DFT results

When triclinic sodium yttrium chloride (NaYCl4) (P-1) is calculated with r²SCAN+rVV10, the total magnetic moment per atom is 0.0 Bohr magnetons per atom.

When tetragonal magnesium zinc oxide (Mg4ZnO5) (I4/m) is calculated with HSE06, the total magnetic moment per atom is 0.0 Bohr magnetons per atom.

We ran r2SCAN on tetragonal dysprosium nickel antimonide (Dy5Ni2Sb) (I4/mcm) (remark: 4f moments left out) and found that its total magnetic moment per atom is 0.0 Bohr magnetons per atom.

We ran r2SCAN on rhombohedral Ca2NBr (R-3m) and found that its total magnetic moment per atom is 0.0 Bohr magnetons per atom.

We ran r2SCAN on rhombohedral tin vanadium oxide (SnVO2) (R-3m) (remark: the magnetic order is undecided) and found that its total magnetic moment per atom is 0.0 Bohr magnetons per atom.

We ran r2SCAN on K2SrCdSb2 (Pmc21) and found that its total magnetic moment per atom is 0.0 Bohr magnetons per atom.

When hexagonal titanium iron silicide (Ti2Fe3Si) (P6_3/mmc) is calculated with r2SCAN, the total magnetic moment per atom is 0.7 Bohr magnetons per atom.

We ran r²SCAN+rVV10 on CdI2-type SiS2 and found that its total magnetic moment per atom is 0.0 Bohr magnetons per atom.